Simulation summary

compound, space group, theory, relative energy E_rel (reference: R-3m structure) [meV per atom]
tetragonal GaLiO2, "P4/mmm, No. 123", LDA, 144.4